DFT results

1. AlBNP in P3m1: PET-OMat-S (machine-learned potential) elastic constant C44 65.00 GPa, Poisson's ratio (Hill average) 0.228, longitudinal speed of sound in a polycrystal 9.940 km/s, transverse speed of sound in a polycrystal 5.898 km/s, elastic Debye temperature 857.9 K
2. VGeSi in I4mm: PET-OMat-S (machine-learned potential) elastic constant C44 152.9 GPa
3. K2IrMoO6 in P4/mmm: PET-OMat-S (machine-learned potential) elastic constant C44 82.32 GPa, Poisson's ratio (Hill average) 0.253, longitudinal speed of sound in a polycrystal 6.856 km/s, transverse speed of sound in a polycrystal 3.945 km/s, elastic Debye temperature 563.2 K
4. hexagonal zinc(II) selenide: PET-MAD-S 1.6 (machine-learned potential) elastic constant C44 23.91 GPa